- Ir(111)-(2×2) with 0.25 ML of O in fcc sites, C atom (in CO; bonded to O, and to O and Ir of the surface) of reacted dicobalt hexacarbonyl tert-butylacetylene (split into C10H10Co2O4 (on Ir), CO (on Ir and O) and CO2 (with O from the slab, with no bond to the surface)), coverage 0.98 per nm²: r2SCAN ΔSCF on r2SCAN+rVV10 geometries (remark: not checked against measurements; other products may be lower) core-level C 1s binding-energy shift (relative to C bonded to O and Co in gaseous CCTBA, a mean over 6 such atoms, after adding the adsorbate-free surface's work function) -1.32 eV, initial-state part of the C 1s shift (relative to C bonded to O and Co in gaseous CCTBA, a mean over 6 such atoms, after adding the adsorbate-free surface's work function) 0.99 eV, final-state (screening) part of the C 1s shift (relative to C bonded to O and Co in gaseous CCTBA, a mean over 6 such atoms, after adding the adsorbate-free surface's work function) -2.31 eV
- bare anatase TiO2(101), C atom (bonded to O and Mo; one of 6 alike) of intact adsorbed Mo(CO)6, coverage 0.86 per nm²: PBEsol ΔSCF on r2SCAN+rVV10 geometries (remark: not checked against measurements) core-level C 1s binding-energy shift relative to C bonded to O and Mo in gaseous hexacarbonylmolybdenum -0.27 eV
- adsorbate-free Ru(0001), C atom (in C7H9; bonded to 3 C, and to Ru of the surface) of the adsorbed product of the step Ru(EtCp)2 → Ru(EtCp)* + EtCp*, coverage 0.99 per nm²: r2SCAN ΔSCF on r2SCAN+rVV10 geometries (remark: not checked against measurements; the product may have lower forms) core-level C 1s binding-energy shift (relative to C bonded to 3 C and Ru in gaseous Ru(EtCp)2, after adding the adsorbate-free surface's work function) -0.25 eV, initial-state part of the C 1s shift (relative to C bonded to 3 C and Ru in gaseous Ru(EtCp)2, after adding the adsorbate-free surface's work function) 2.20 eV, final-state (screening) part of the C 1s shift (relative to C bonded to 3 C and Ru in gaseous Ru(EtCp)2, after adding the adsorbate-free surface's work function) -2.45 eV
- amorphous InGaZnO4 with a surface OH density of 6.9 nm⁻², C atom (in C2H5Ga; bonded to 3 H and C) of the adsorbed product of the step O-H* + O-GaEt2* → (O)2GaEt* + C2H6 (earlier: GaEt3 binds at O-H and loses Et as C2H6), coverage 0.86 per nm²: PBEsol ΔSCF on r2SCAN+rVV10 geometries (remark: not checked against measurements; one small patch, and a learned potential made the glass; the surface is metastable, as it has a lower form; the product may have lower forms) C 1s core-level shift (CLS) referenced to the C atom with 3 H and one C as neighbors in an isolated GaEt3 molecule -1.03 eV
- p(2×1)-O/Mo(110) (0.5 ML, threefold hollow), C atom (in C6H8Ru; bonded to H, 2 C and Ru; one of 4 alike) of reacted (benzene)(1,3-cyclohexadiene)ruthenium (split into C6H8Ru (on Mo and O) and C6H6 (with no bond to the surface)), coverage 0.89 per nm²: RPBE ΔSCF on r2SCAN+rVV10 geometries (remark: not checked against measurements; other products may be lower) core-level C 1s binding-energy shift (relative to C bonded to H, 2 C and Ru in gaseous Ru(C6H6)(chd), a mean over 4 such atoms, after adding the adsorbate-free surface's work function) -0.21 eV
- (0001)-oriented wurtzite-phase ZnO, surface-hydroxylated to 5.6 bridging OH groups/nm², C atom (in C10H14InO4; bonded to H and 2 C; one of 2 alike) of the adsorbed product of the step O-H* + In(acac)3 → O-In(acac)2* + Hacac, coverage 0.92 per nm²: HSE06 ΔSCF on r2SCAN+rVV10 geometries (remark: not checked against measurements; the slab has an unscreened polarization field; the product may have lower forms) core-level C 1s binding-energy shift (relative to C bonded to H and 2 C in gaseous In(acac)3) -1.43 eV
- hydrogen-free diamond(100) (2×1) symmetric-dimer surface, C atom (in CH3; bonded to 3 H, and to C of the surface) of reacted AlMe2Cl (split into CH2AlCl (on C), CH3 (on C) and H (on C)), coverage 0.99 per nm²: r2SCAN ΔSCF on r2SCAN+rVV10 geometries (remark: not checked against measurements; other products may be lower) C 1s binding energy shift relative to C bonded to 3 H and Al in gas-phase AlMe2Cl 0.48 eV, ΔE_i of the C 1s level w.r.t. C bonded to 3 H and Al in gaseous AlMe2Cl 1.93 eV, C 1s core-level shift, final-state (screening) term, referenced to C bound to 3 H and Al in gaseous Al(CH3)2Cl -1.45 eV
- adsorbate-free Rh(111), C atom (in a molecule with no bond to the surface; bonded to 3 H and C; one of 3 alike) of intact adsorbed GaEt3, coverage 1.01 per nm²: RPBE ΔSCF on r2SCAN+rVV10 geometries (remark: not checked against measurements; at best metastable, as a reacted form is lower; a charge-transfer final state, so the main line may lie higher) C 1s core-level shift vs. C bonded to 3 H and C in gaseous TEGa (adsorbate-free surface work function added) -0.89 eV